When the ligand transfer O* + MoF6 → O-MoF5* + F*, which hands F to a top In atom (originally bonded to 5 O) on clean In₂O₃(111) surface of the bixbyite phase (1.78 nm² cell) is calculated with rev-vdW-DF2//r²SCAN+rVV10 (remark: not checked against measurements; a halogen has also taken the site of a surface O), the ΔE_rxn (separated reactants → product, most favourable site found) is -2.80 eV. When Al/Ru-terminated RuAl(110) with adsorbed Ru(CO) is calculated with rev-vdW-DF2 (remark: some starts fell apart, so it may be short-lived), the r(C–O) within the adsorbate is 1.25 Å. We ran r²SCAN on the H interstitial near the SiO₂/4H-SiC(11̄00) interface (5.6 Å into the 4H-SiC from interface 2, bonded to 1 C at charge +1, bonded to 4 Si at charge -1) (remark: one site in one model; a metastable level in HSE06; the same calculation in HSE06 missed its lab check) and found that its E_t − E_v (+1/0), 4H-SiC is 1.92 eV and its E_t − E_v (0/-1), 4H-SiC is 0.77 eV. When SiC in P6₃mc (wurtzite structure, in shear on (10-10) along [-12-10], other stresses relaxed) is calculated with GGA-PBEsol, the Cauchy shear stress τ under 1.4% shear deformation is 2.75 GPa, the Cauchy shear stress τ under 3.5% shear deformation is 6.83 GPa, the Cauchy shear stress τ under 7% shear deformation is 13.4 GPa, the Cauchy shear stress τ under 10.5% shear deformation is 19.5 GPa, the Cauchy shear stress τ under 14% shear deformation is 24.9 GPa and the Cauchy shear stress τ under 17.5% shear deformation is 29.3 GPa.